Simulation summary

RbCdGeAs₂ [P1̄, #2], (010) face, 15.6 Å film by r²SCAN+SOC (remark: doubtful: it includes the strain energy of another functional's geometry) => surface energy 0.31 J/m2
PdAuIn2 [P-3m1], (10-10) surface, 7.3 Å film by BLYP (remark: doubtful: it includes the strain energy of another functional's geometry) => surface energy 0.47 J/m2
Ba3Sr2Ca [Cmmm], (100) surface, 13.3 Å film by r²SCAN+SOC (remark: doubtful: it includes the strain energy of another functional's geometry) => surface energy 0.36 J/m2
TiNbCAs [P3̄m1, #164], (112̄0) face, 8.1 Å film by optB88-vdW (remark: doubtful: it includes the strain energy of another functional's geometry) => surface energy 2.40 J/m2
RbGaSbH [P3m1, #156], (112̄0) face, 10.9 Å film by DFT-HSE06 => surface energy 0.36 J/m2
Fe₄Co [Fmmm, #69], (001) face, 9.9 Å film by DFT-HSE06 (remark: doubtful: it includes the strain energy of another functional's geometry) => surface energy 2.28 J/m2
CeIr₂Ge₂ [P4/nmm, #129], (100) face, 8.4 Å film by DFT-PBEsol => surface energy 1.56 J/m2
europium(II) hydride (EuH₂) [Pnma, #62], (010) face, 5.4 Å film by DFT-r2SCAN (remark: doubtful: it includes the strain energy of another functional's geometry) => surface energy 0.78 J/m2
dicobalt boride (Co₂B) [I4/mcm, #140], (100) face, 9.8 Å film by DFT-r2SCAN (remark: doubtful: it includes the strain energy of another functional's geometry) => surface energy 3.36 J/m2
Mg₂HgZnTe₄ [P3m1, #156], (112̄0) face, 11.2 Å film by PET-MAD-S 1.6 (machine-learned potential) => surface energy 0.27 J/m2
BeZn4S5 [I-4m2], (100) surface, 5.6 Å film by DFT-r2SCAN (remark: doubtful: it includes the strain energy of another functional's geometry) => surface energy 0.60 J/m2
HNiOCl [R3m, #160], (010) face, 4.9 Å film by HISS (remark: doubtful: it includes the strain energy of another functional's geometry) => surface energy 0.47 J/m2
MgCd₂STe₂ [P3m1, #156], (112̄0) face, 6.6 Å film by DFT-PBEsol => surface energy 0.32 J/m2
Ca₂RuGa₃ [P6₃/mmc, #194], (101̄0) face, 9.5 Å film by PET-OMAD-S (machine-learned potential) => surface energy 0.75 J/m2
trigonal bismuth trifluoride, (0001) face, 3.6 Å film by DFT-HSE06 => surface energy 0.28 J/m2
LaIrSbO [P4/nmm, #129], (100) face, 12.6 Å film by HSEsol+SOC (remark: doubtful: it includes the strain energy of another functional's geometry) => surface energy 1.14 J/m2
InSnSb [P6₃mc, #186], (112̄0) face, 6.4 Å film by DFT-HSE06 (remark: doubtful: it includes the strain energy of another functional's geometry) => surface energy 0.26 J/m2
Mg3La2Zn3 [R3m], (11-20) surface, 7.5 Å film by PET-OMAD-S (machine-learned potential) => surface energy 0.70 J/m2
palladium (Pd), (311) face, 8.2 Å film by MEAM (force field) => surface energy 1.73 J/m2; vs observed: Pd (fcc, Fm-3m): mean surface energy = 2.1 J/m²
Hf₂ZrN [Pnna, #52], (100) face, 11.1 Å film by PET-MAD-S 1.6 (machine-learned potential) => surface energy 2.65 J/m2
Fe₃Co₂Pt₄Ni [Pmm2, #25], (110) face, 8.6 Å film by DFT-r2SCAN => surface energy 1.89 J/m2
CoVO4 [C2/m], (100) surface, 5.5 Å film by DFT-HSE06 => surface energy 0.68 J/m2
Pt₃Sn₄ [C2/m, #12], (001) face, 5.4 Å film by HSE12s (remark: doubtful: it includes the strain energy of another functional's geometry) => surface energy 0.83 J/m2
CaMnFeSi₂ [I4̄m2, #119], (100) face, 3.8 Å film by MACE-MPA-0 (machine-learned potential) => surface energy 1.51 J/m2